crystal, symmetry, theory, remark, result
Rb2SnO2, P212121, r2SCAN, -, average electron effective mass 1.50 m_e
Ti8NiPd3, P4/mmm, r2SCAN, -, energy width ΔE of the hyperbolic window 0.00 eV; average interband ε₂ between 800 and 2500 nm 39
Y-Pd-Sn compound YPd2Sn, P63/mmc, r2SCAN, -, occupation n_4d per Y atom 1.9; mean energy of the filled yttrium 4d states measured from the Fermi level -2.53 eV; occupation n_4d per Pd atom 9.3; mean energy of the filled palladium 4d states measured from the Fermi level -3.29 eV; occupation n_5s per Sn atom 1.4; mean energy of the filled tin 5s states measured from the Fermi level -7.90 eV
Rb3Cu2InF9, C2/m, r2SCAN, -, Cu–F nearest-neighbor distance 2.00 Å; In–F nearest-neighbor distance 2.07 Å; Rb–F nearest-neighbor distance 2.82 Å
C4H18Cl2CuN10O2, P-1, r2SCAN+rVV10 shifted to the HSE06 gap, -, long-wavelength limit of the optical refractive index n∞ 1.64; optical permittivity ε_opt 2.68; refractive index n (λ = 589 nm) 1.66; Δn(λ → ∞) 0.224; double refraction for 589 nm light 0.237; Abbe number Vd 54
thallium erbium magnesium bromide (TlErMgBr6), P-31c, r2SCAN+rVV10, 4f levels left out, E_hull 25 meV/atom; crystallographic density Dx 4.84 g/cm³; ΔEf with SOC -1.690 eV per atom
copper silver selenide (AgCuSe), Cmcm, r2SCAN, -, main component Vzz of the EFG tensor at Ag -13.7 ×10²¹ V/m²; Ag-site field-gradient asymmetry parameter 0.16; main component Vzz of the EFG tensor at Cu 8.97 ×10²¹ V/m²; Cu-site field-gradient asymmetry parameter 0.26; Cu quadrupolar coupling constant CQ (absolute value) 47.7 MHz; highest ν_NQR(Cu) 24.1 MHz
Ca-La-Cu-Ag compound CaLaCuAg, F-43m, r2SCAN, -, mean atoms-in-molecules (AIM) basin volume for Ca 14.9 Å^3; mean atoms-in-molecules (AIM) basin volume for La 24.9 Å^3; mean atoms-in-molecules (AIM) basin volume for Cu 27.9 Å^3; mean atoms-in-molecules (AIM) basin volume for Ag 31.5 Å^3
Cu-Ag compound Cu2Ag3, C2/m, r2SCAN, -, R at λ = 450 nm 62 %; R at λ = 550 nm 78 %; R at λ = 633 nm 88 %; R at λ = 650 nm 90 %
silver titanium selenide (AgTi4Se8), R-3m, r2SCAN, -, elastic shear modulus 15.8 GPa; elastic modulus 41.7 GPa; Poisson ratio 0.32; crystallographic density Dx 5.06 g/cm³; incompressibility K 33.5 GPa; A^U 8.7
RbPdI2Br6, P1, r2SCAN+rVV10, -, mean atoms-in-molecules (AIM) basin volume for Rb 29.9 Å^3; mean atoms-in-molecules (AIM) basin volume for Pd 15.5 Å^3; mean atoms-in-molecules (AIM) basin volume for I 44.0 Å^3; mean atoms-in-molecules (AIM) basin volume for Br 34.9 Å^3
PtAg2Zn3, Cmmm, r2SCAN, -, interband imaginary permittivity ε″ at 3 eV 7.0; interband imaginary permittivity ε″ at 5 eV 4.9
yttrium nickel phosphide (YNi2P2), I4/mmm, r2SCAN, -, ratio of absorption cross-section to particle volume for a small sphere suspended in water at wavelengths of 400 to 700 nm 16 μm²/μm³; ratio of absorption cross-section to particle volume for a small sphere suspended in water at wavelengths of 700 to 1350 nm 6.0 μm²/μm³
TbNaP2S6, P-1, r2SCAN, 4f levels left out, bandgap pressure coefficient αP 3.3 meV/GPa; calculated volume deformation potential of the band gap aV -0.09 eV; calculated dE_g^dir/d ln V -0.23 eV; incompressibility K 28.2 GPa
zirconium vanadium telluride (Zr3VTe8), C2/m, r2SCAN+rVV10, -, E_f -0.87 eV per atom
strontium ruthenium oxide (Sr2Ru3O8), C2/m, r2SCAN shifted to the HSE06 gap, -, refractive index along a* (λ = 589 nm) 2.24; n(589 nm) at 3° from c 2.99; 589 nm refractive index along an indicatrix axis inclined at 3° to b 3.65